Computed values

Task: estimate the rev-vdW-DF2 result for NH(ads) on RuAl(110), mixed Al–Ru termination (simulation cell of 1.01 nm² in the surface plane).
Answer: work function (1.0 per nm²) 4.70 eV, mean Bader charge per adsorbate (1.0 per nm²) -0.98 e, work function (3.9 per nm²) 4.12 eV, mean Bader charge per adsorbate (3.9 per nm²) -1.00 e, work function (5.9 per nm²) 3.74 eV and mean Bader charge per adsorbate (5.9 per nm²) -1.10 e

Task: estimate the rev-vdW-DF2 result for CH3(ads) on IrAl(110), mixed Al–Ir termination (simulation cell of 1.02 nm² in the surface plane).
Answer: work function (1.0 per nm²) 5.11 eV, mean Bader charge per adsorbate (1.0 per nm²) -0.19 e, work function (3.9 per nm²) 4.92 eV, mean Bader charge per adsorbate (3.9 per nm²) -0.19 e, work function (5.9 per nm²) 4.75 eV and mean Bader charge per adsorbate (5.9 per nm²) -0.21 e

Q: What does PBEsol on rescaled r2SCAN geometries give for a freestanding 3.96 nm thick membrane with (110) surface orientation, made of Al2Cu (space group I4/mcm) (37-layer slab, Al-terminated on both sides, outermost Al–Al interlayer spacing 1.35 Å before relaxation) (remark: this method missed its lab check on elements' work functions)?
A: The work function is 4.45 eV.

Q: What does rev-vdW-DF2 give for an adlayer of dmbd on Ru(0001) (1.59 nm² cell, dmbd: 2,3-dimethylbutadiene) (remark: a forced packing, past saturation; lies above a mixture of thinner and denser layers in rev-vdW-DF2)?
A: The work function (3.1 per nm²) is 3.62 eV and the mean Bader charge per adsorbate (3.1 per nm²) is -0.56 e.

Task: estimate the r2SCAN+rVV10 result for one Ir atom on free-standing graphene with a single C vacancy (where it lands, in a periodic sheet of 71 atoms).
Answer: work function (on the atom's side) 4.02 eV

Q: What does r2SCAN+rVV10 give for a pseudomorphic Ag overlayer on Ta(100) (1 ML)?
A: The work function is 4.39 eV, the shortest distance from the first layer to substrate Ta is 2.90 Å, the Bader charge per atom of the first layer is -0.47 e, the magnitude of the top layer's Hirshfeld spin moment per atom is 0.00 μB and the top layer's d-band centre relative to the Fermi level is -4.69 eV.

Q: What does r2SCAN+rVV10 give for pseudomorphic Al on Ag(110) (2 monolayers)?
A: The work function is 4.32 eV, the shortest distance from the first layer to substrate Ag is 2.84 Å, the Bader charge per atom of the first layer is 0.48 e and the magnitude of the top layer's Hirshfeld spin moment per atom is 0.00 μB.

Task: estimate the rev-vdW-DF2//r2SCAN+rVV10 result for F/Mo(110) with 4.8 F atoms nm⁻² adsorbed on the originally clean surface (lateral cell area of 0.84 nm²) (remark: r2SCAN+rVV10 missed its lab check on level shifts).
Answer: work function 4.88 eV and change in work function from the unmodified surface 0.10 eV